When an O atom (bonded to Ru, and to Hf of the surface) of intact adsorbed RuO4 on hydroxyl-terminated monoclinic HfO2 (-111) (terminal OH: 2.3 nm⁻², bridging OH: 2.3 nm⁻², H2O: 2.3 nm⁻²) (coverage = 0.76/nm2) is calculated with r2SCAN ΔSCF on r2SCAN+rVV10 geometries (remark: not checked against measurements; a bond of the surface opens), the initial-state part of the O 1s shift (relative to O bonded to Ru in gaseous RuO4) is -1.98 eV.

When an O atom (bonded to Mo, and to Zn of the surface) of intact adsorbed MoO2Cl2 on wurtzite (B4) ZnO with a bare (10-10) surface (coverage = 0.75/nm2) is calculated with r2SCAN ΔSCF on r2SCAN+rVV10 geometries (remark: its lab check passed, but had no case like this; partly dissociated, with a bond stretched by over 18%; at best metastable, as a reacted form is lower), the initial-state part of the O 1s shift (relative to the substrate's own line) is 1.01 eV.

We ran r2SCAN ΔSCF on r2SCAN+rVV10 geometries on a surface O atom (bonded to 2 La, and to Mo of the adsorbate; 1.0 Å above the adsorbate-free surface's top heavy atom) beside intact adsorbed MoF6 on unfunctionalized (0001) face of hexagonal La2O3 (coverage = 0.83/nm2) (remark: its lab check passed, but had no case like this; partly dissociated, with a bond stretched by over 18%; the substrate's O line converged slowly; at best metastable, as a reacted form is lower; a bond of the surface opens) and found that its initial-state part of the O 1s shift (relative to the substrate's own line) is 2.51 eV.

We ran r2SCAN ΔSCF on r2SCAN+rVV10 geometries on an O atom (in C4H10AlO3; bonded to 2 O) of the adsorbed product of the step O-AlEt2* + O3 → O-AlEt(OOOEt)* (earlier: AlEt3 monomer binds at O-H and loses Et as C2H6) on (101) surface of α-cristobalite SiO2 with a single-silanol density of 4.9 nm⁻² (coverage = 0.61/nm2) (remark: not checked against measurements; the product may have lower forms) and found that its initial-state part of the O 1s shift (relative to O bonded to 2 O in gaseous O3) is -5.18 eV.